- o-HfO2 [#29], pair made of an Al-for-Hf substitution and an Y-for-Hf substitution, charge -1, spin 1/2, about C1 symmetry, nucleus: O with 1 Al at 1.99 Å, 2 Hf at 2.06 to 2.19 Å and 1 O at 2.28 Å, 2.28 Å from the atom with the most spin: r2SCAN on HSE06 geometries (remark: this charge is never the stable one; the electron may be partly the host's own) oxygen-17 quadrupole coupling constant (QCC) -3.53 MHz, local spin population from Voronoi analysis 0.281 electrons
- HfZrO4 [#7], pair made of a Ta-for-Hf substitution and an Y-for-Zr substitution, polar orthorhombic phase, Hf and Zr in alternate (001) planes, charge +1, spin 1/2, about C1 symmetry, nucleus: O with 2 Hf at 2.05 to 2.28 Å and 1 Zr at 2.17 Å, 2.39 Å from the atom with the most spin: r2SCAN on HSE06 geometries (remark: a lower, rearranged state exists) oxygen-17 quadrupole coupling constant (QCC) -4.20 MHz, local spin population from Voronoi analysis 0.272 electrons
- α-Al2O3, Ni at an interstitial site, charge +3, spin 1/2, about Ci symmetry, nucleus: O with 1 Ni at 1.85 Å and 4 Al at 1.91 to 2.17 Å, 1.85 Å from the atom with the most spin, mean of 2 alike: r2SCAN on HSE06 geometries oxygen-17 quadrupole coupling constant (QCC) -4.70 MHz, local spin population from Voronoi analysis -0.004 electrons
- m-ZrO2, Ni-for-Zr substitution, charge +2, spin 1, about C1 symmetry, nucleus: O with 3 Zr at 2.15 to 2.23 Å, 2.57 Å from the atom with the most spin: r2SCAN on HSE06 geometries (remark: a lower, rearranged state exists) oxygen-17 quadrupole coupling constant (QCC) -11.1 MHz, local spin population from Voronoi analysis 0.700 electrons